Computed values

compound  symmetry  method  result
Na2NiNpO6  I4/mmm  r²SCAN + SOC  spin contribution to the magnetization 0.10 T
Ba2Cu2Te2S  C2/m  r²SCAN+rVV10  shortest Cu–S bond length 2.38 Å; shortest Cu–Te bond length 2.67 Å; shortest Ba–S bond length 3.04 Å
Y4ZnSn3  Pmm2  r²SCAN  number of electrons in occupied 5p states per Sn atom 3.1; centroid of the occupied Sn 5p PDOS (E_F = 0) -2.38 eV
AuCrTe2  R-3m  r²SCAN+rVV10  largest on-site spin moment (sphere-integrated) 3.08 μB
K3AgCd2F9  P-3m1  r²SCAN  Ag 4d contribution to N(E_F) in states per eV per Ag atom 1.48; Cd 4d contribution to N(E_F) in states per eV per Cd atom 0.038; F 2p contribution to N(E_F) in states per eV per F atom 0.11
SrCa2Si6  C2/m  r²SCAN  average net Bader charge per Sr atom 1.32 e; average net Bader charge per Ca atom 1.37 e; average net Bader charge per Si atom -0.68 e
ordered Hf2.5Zr0.5Fe2  P4/mmm  r²SCAN  Hf 5d contribution to N(E_F) in states per eV per Hf atom 0.50; Zr 4d contribution to N(E_F) in states per eV per Zr atom 1.37; Fe 3d contribution to N(E_F) in states per eV per Fe atom 0.43
InGa2Sb3  Cc  r²SCAN+rVV10  computed band gap 0.32 eV